DFT results

Zn2SnO4 (P4122) with W at 3.12% of the Zn positions and a dopant density of 7.7×10^20 cm^-3, neutral dopant in a periodic supercell, site coordinated by 6 O, undoped r2SCAN lattice parameters, site symmetry 2, without SOC
functional: TASK on r²SCAN geometries
remark: the same calculation in HSE06 missed its lab check
c-axis electron conductivity mass of the pristine host under equivalent rigid-band n-type doping: 0.421 mₑ
optical effective mass perpendicular to the c axis (undoped host, rigid bands, same electron concentration): 0.414 mₑ